Computed values

With DFT (r2SCAN), we obtain for the dipotassium ditelluride (11-20) surface (space group P63/mmc) (13.9 Å thick) an ionization potential (IP) of 4.0 eV.
With DFT (r2SCAN), we obtain for the Zn5S3Se2 (100) surface (space group Imm2) (5.8 Å thick) an ionization potential (IP) of 6.1 eV.
With DFT (LDA), we obtain for the SnGeSeTe (010) surface (space group Cc) (12.6 Å thick) an ionization potential (IP) of 4.8 eV.
With SOGGA, we obtain for a (010)-oriented film of Rb2NiS2 (roughly 11 angstroms thick, using the ordered phase's crystallographic axes, outermost sulfur atoms replaced by oxygen) an ionization potential (IP) of 2.3 eV.
With DFT (r2SCAN), we obtain for Cl_S in a sheet of strontium dithionate (x_Cl = 25%) (remark: doubtful) an ionization potential (IP) of 6.9 eV.
With MVS, we obtain for a 2D sheet of silicon monoselenide (space group Cmc21) (3-layer-thick film) an ionization potential (IP) of 5.1 eV.
Calculations on the YTlGeBr6 (11-20) surface (space group P312) (3.6 Å thick) with DFT (r2SCAN) (remark: doubtful: the cell's symmetry or starting geometry may have kept it from a lower structure) yield an ionization potential (IP) of 6.8 eV.
With DFT (r2SCAN), we obtain for the Pb2SeTe (100) surface (space group I41/amd) (6.3 Å thick) an ionization potential (IP) of 4.6 eV.